| Crystal | Symmetry | Case | Functional | Result |
|---|---|---|---|---|
| HfSeTe | I2_12_12_1 | - | DFT-PBEsol | mean atomic volume 34 Å3/atom |
| Hf2S6V | R-3 | external pressure of 3 GPa | vdW-DF2 | net magnetic moment μ 0.1 μB per atom |